Crystal, Symmetry, Case, Theory, Remark, Result, observed
Ge5SiN8, R-3m, +1% biaxial strain in the (0001) plane, PET-OMat-S+D3(BJ) (machine-learned potential), -, V/N 9.9 Å³/atom, -
ZrVS4, -, sheet, DFT-PBEsol, -, average nearest-neighbor distance 2.403 angstrom; thickness excluding van der Waals radii 2.977 angstrom; unit-cell edge length a 3.407 angstrom; b 5.918 angstrom; ⟨d⟩ from the Zr site to its 6 NNs 2.518 angstrom, -
In2GaN3, P3m1, -, PET-MAD-S 1.6 (machine-learned potential), -, bulk modulus B 150 GPa, -
ordered In0.5Ga0.5Sb, P3m1, -, SevenNet-l3i5+D3(BJ) (machine-learned potential), -, softest optical mode frequency at q = 0 (negative if unstable) 33.56 cm⁻¹, -
wurtzite Si0.5Ge0.5, P63mc, "uniaxial [11-20] strain of +2.4%, laterally clamped", DFT-PBEsol, -, softest optical mode frequency at q = 0 (negative if unstable) 63.06 cm⁻¹, -
LiInTe2, R3m, +2% biaxial strain in the (0001) plane, mBJ, -, theoretical band-gap energy 0.55 eV, "unstrained LiInTe2 (tetragonal, I-42d): band gap = 1.5 eV (direct)"
NaBaZrBiO6, P42/mmc, -, DFT-PBE, doubtful, hole effective mass (harmonic mean over directions) 2.118 m_e, -
CdI2-type magnesium bromide, -, -, PET-MAD-S 1.6+D3(BJ) (machine-learned potential), -, V/N 26.2 Å³/atom, -